{"formula": "tetragonal BaCu₂GaSe₄", "sg": "I4̄2m", "case": "neutral gallium-on-copper antisite defect (Ga_{Cu}), 32-atom cell, from the pure elements", "xc": "PBEsol", "E_f [eV]": -0.9}
{"formula": "cubic Li₃BaTa₄O₁₂", "sg": "Im3̄", "case": "neutral lithium vacancy (V_{Li}), 40-atom cell, from the pure elements", "xc": "LDA", "remark": "doubtful: it includes the strain energy of another functional's geometry", "E_f [eV]": 1.9}
{"formula": "tetragonal La₈SiSb₅", "sg": "I4̄", "case": "neutral lanthanum self-interstitial (Laᵢ), 28-atom cell, from the pure elements", "xc": "PET-OMAD-S (machine-learned potential)", "E_f [eV]": 1.1}
{"formula": "hexagonal HfZrNbN₃", "sg": "P6̄m2", "case": "neutral nitrogen vacancy (V_{N}) (next to 3 Nb and 3 Zr), 48-atom cell, from the pure elements", "xc": "PET-OMat-S (machine-learned potential)", "E_f [eV]": 2.7}
{"formula": "monoclinic ZrTa₅Mo₆", "sg": "C2/m", "case": "neutral tantalum vacancy (V_{Ta}) (site 2 of 3), 24-atom cell, from the pure elements", "xc": "PBEsol", "remark": "doubtful: it relaxed to a cell whose proportions differ from the given one's by over 8%", "E_f [eV]": 4.7}
{"formula": "triclinic SrAs₂S₄", "sg": "P1", "case": "neutral sulfur vacancy (V_{S}) (site 3 of 4), 35-atom cell, from the pure elements", "xc": "AM05", "remark": "doubtful: it includes the strain energy of another functional's geometry", "E_f [eV]": 0.5}
{"formula": "tetragonal CaPt₇Sb₂P₂", "sg": "I4/mmm", "case": "neutral phosphorus vacancy (V_{P}), 24-atom cell, from the pure elements", "xc": "r²SCAN", "E_f [eV]": 3.0}
{"formula": "tetragonal Ni₄AuAl₃", "sg": "P4/mmm", "case": "neutral nickel vacancy (V_{Ni}), 32-atom cell, from the pure elements", "xc": "HSE06", "remark": "doubtful: it includes the strain energy of another functional's geometry", "E_f [eV]": 1.0}
{"formula": "trigonal HfZrCN", "sg": "P3m1", "case": "neutral zirconium vacancy (V_{Zr}) (next to 3 C and 3 N), 32-atom cell, from the pure elements", "xc": "PBEsol", "E_f [eV]": 7.1}
{"formula": "tetragonal ScZrZn₂", "sg": "P4/mmm", "case": "neutral scandium-on-zinc antisite defect (Sc_{Zn}), 32-atom cell, from the pure elements", "xc": "r²SCAN+SOC", "remark": "doubtful: it includes the strain energy of another functional's geometry", "E_f [eV]": 1.6}
{"formula": "TaNi", "sg": "P4/mmm", "case": "neutral C interstitial, 32-atom cell, Ni-rich", "xc": "PBEsol", "E_f [eV]": 0.3}
{"formula": "rhombohedral CuGaSi₂O₆", "sg": "R3", "case": "neutral copper-on-gallium antisite defect (Cu_{Ga}), 40-atom cell, from the pure elements", "xc": "r²SCAN", "E_f [eV]": 1.5}
{"formula": "Pd3Sb2S2", "sg": "I213", "case": "neutral Pd-on-Sb antisite, 28-atom cell, from the pure elements", "xc": "PET-OMAD-S (machine-learned potential)", "remark": "doubtful: this method may have relaxed the cell to another structure than the given one", "E_f [eV]": 1.0}
{"formula": "Hf6Ir5Rh", "sg": "P-1", "case": "neutral Ir vacancy (next to 8 Hf, 4 Ir and 2 Rh), 24-atom cell, from the pure elements", "xc": "OFR2", "remark": "doubtful: it includes the strain energy of another functional's geometry", "E_f [eV]": 2.5}
{"formula": "cubic MoPd₁₂", "sg": "Im3̄", "case": "neutral molybdenum-on-palladium antisite defect (Mo_{Pd}), 26-atom cell, Pd-rich", "xc": "vdW-DF-C09", "remark": "doubtful: it includes the strain energy of another functional's geometry", "E_f [eV]": -0.5}
{"formula": "triclinic Cd₅ZnS₂Te₄", "sg": "P1", "case": "neutral sulfur vacancy (V_{S}) (next to 4 Cd), 24-atom cell, from the pure elements", "xc": "r²SCAN", "E_f [eV]": 2.9}
{"formula": "trigonal Mg₂Zr₄CN", "sg": "P3̄m1", "case": "neutral nitrogen-on-carbon antisite defect (N_{C}), 32-atom cell, from the pure elements", "xc": "PET-OMAD-S (machine-learned potential)", "E_f [eV]": -2.1}
{"formula": "tetragonal Ti₂Ru", "sg": "P4/mmm", "case": "neutral ruthenium vacancy (V_{Ru}), 24-atom cell, Ti-rich", "xc": "PET-OMat-S (machine-learned potential)", "E_f [eV]": 1.3}
{"formula": "tetragonal ZrNbCu₂Si₄", "sg": "P4mm", "case": "neutral copper vacancy (V_{Cu}), 32-atom cell, from the pure elements", "xc": "r²SCAN", "E_f [eV]": 1.2}
{"formula": "tetragonal Sc₉ZrAl₂", "sg": "P4/mmm", "case": "neutral zirconium-on-scandium antisite defect (Zr_{Sc}) (site 3 of 4), 24-atom cell, from the pure elements", "xc": "PBEsol", "E_f [eV]": 0.0}
{"formula": "tetragonal ordered SrPd₂Ge₁.₅Si₀.₅", "sg": "P4̄m2", "case": "neutral germanium-on-palladium antisite defect (Ge_{Pd}) (site 2 of 3), 30-atom cell, from the pure elements", "xc": "PET-OMAD-S (machine-learned potential)", "E_f [eV]": 0.7}
{"formula": "monoclinic PdTa₂Te₆", "sg": "C2/m", "case": "neutral tantalum vacancy (V_{Ta}), 27-atom cell, from the pure elements", "xc": "optB86b-vdW", "remark": "doubtful: it includes the strain energy of another functional's geometry", "E_f [eV]": 2.8}
{"formula": "hexagonal ordered Zr₂CSi₀.₅Sn₀.₅", "sg": "P6̄m2", "case": "neutral carbon vacancy (V_{C}), 32-atom cell, from the pure elements", "xc": "SevenNet-0 (machine-learned potential)", "E_f [eV]": 2.3}
{"formula": "cubic PtPdAuBi", "sg": "F4̄3m", "case": "neutral bismuth vacancy (V_{Bi}), 32-atom cell, from the pure elements", "xc": "r²SCAN", "remark": "doubtful: it includes the strain energy of another functional's geometry", "E_f [eV]": 0.6}
{"formula": "cubic InCoSb", "sg": "F4̄3m", "case": "neutral indium self-interstitial (Inᵢ), 24-atom cell, from the pure elements", "xc": "MS0", "remark": "doubtful: it includes the strain energy of another functional's geometry", "E_f [eV]": 2.6}
{"formula": "AsP₅", "case": "neutral phosphorus vacancy (V_{P}) (site 4 of 5) in a sheet, 30-atom cell, As-rich", "xc": "PET-OMat-S (machine-learned potential)", "E_f [eV]": 1.7}
{"formula": "hexagonal Y₃Pd₃Ag₂", "sg": "P6₃/mcm", "case": "neutral yttrium-on-palladium antisite defect (Y_{Pd}), 32-atom cell, from the pure elements", "xc": "PBEsol", "E_f [eV]": 1.9}
{"formula": "tetragonal TaNb₆Pd", "sg": "I4/mmm", "case": "neutral niobium-on-palladium antisite defect (Nb_{Pd}), 32-atom cell, from the pure elements", "xc": "PET-MAD-S 1.6 (machine-learned potential)", "E_f [eV]": 0.1}
{"formula": "hexagonal HfCu₂Al", "sg": "P6₃/mmc", "case": "neutral copper self-interstitial (Cuᵢ), 32-atom cell, from the pure elements", "xc": "AM05", "remark": "doubtful: it includes the strain energy of another functional's geometry", "E_f [eV]": 0.0}
{"formula": "monoclinic Ba₆NO₃F₂", "sg": "C2/m", "case": "neutral oxygen vacancy (V_{O}) (site 1 of 2), 36-atom cell, from the pure elements", "xc": "LDA", "remark": "doubtful: it includes the strain energy of another functional's geometry", "E_f [eV]": 6.9}
{"formula": "tetragonal CrAu₁₂Ag₃", "sg": "P4/mmm", "case": "neutral silver vacancy (V_{Ag}) (site 1 of 2), 32-atom cell, from the pure elements", "xc": "BEEF-vdW", "remark": "doubtful: it includes the strain energy of another functional's geometry", "E_f [eV]": 0.0}
{"formula": "orthorhombic PtGaAl₄", "sg": "Fddd", "case": "neutral platinum self-interstitial (Ptᵢ), 24-atom cell, from the pure elements", "xc": "PBEsol", "E_f [eV]": -0.7}